Computed values

a-Zr0.47Ge0.3Ba0.23O1.77 / r²SCAN with HSE06's shift (remark: a learned potential made the glass) / calculated Tauc band gap: 5.18 eV / refractive index n at λ = 633 nm: 1.946
amorphous Al87Si13 oxide / r²SCAN with HSE06's shift (remark: a learned potential made the glass) / calculated Tauc band gap: 5.77 eV / refractive index n at λ = 633 nm: 1.651
amorphous Si84Al10Mg6 oxide / r²SCAN (remark: a learned potential made the glass) / dielectric constant κ (static): 4.15
amorphous Hf64Sr22Sc14 oxynitride with 18% N / r²SCAN (remark: a learned potential made the glass) / dielectric constant κ (static): 17.4
a-Ge32Sb12Se56 / r²SCAN with HSE06's shift (remark: a learned potential made the glass; this method failed a lab check: Tauc gap, between like materials) / calculated Tauc band gap: 1.17 eV
a-Zr0.57Hf0.43OxNy (N/(N+O) = 0.39) / r²SCAN (remark: a learned potential made the glass) / dielectric constant κ (static): 26.7
amorphous As29Ge22Sb10Te39 / r²SCAN+rVV10 (remark: a learned potential made the glass) / gravimetric density: 5.389 g/cm^3 / elastic modulus (E): 26.2 GPa / average coordination number Z: 2.88 / mean bond length ⟨d⟩: 2.636 angstrom / per-atom formation energy: 0.0666 eV/atom
a-Si0.95K0.05O1.925 / r²SCAN with HSE06's shift (remark: a learned potential made the glass) / calculated Tauc band gap: 7.82 eV / refractive index n at λ = 633 nm: 1.452
amorphous Hf53Nb28Si19 oxide / r²SCAN with HSE06's shift (remark: a learned potential made the glass) / calculated Tauc band gap: 4.53 eV / refractive index n at λ = 633 nm: 2.015
amorphous Hf66Sc34 oxide / r²SCAN with HSE06's shift (remark: a learned potential made the glass) / calculated Tauc band gap: 5.47 eV / refractive index n at λ = 633 nm: 2.088
amorphous Al51B22Ba16Si11 oxide / r²SCAN (remark: a learned potential made the glass) / dielectric constant κ (static): 7.90
a-Ge6Sb47Si11Te36 / r²SCAN with HSE06's shift (remark: a learned potential made the glass; this method failed a lab check: Tauc gap, between like materials) / calculated Tauc band gap: 0.503 eV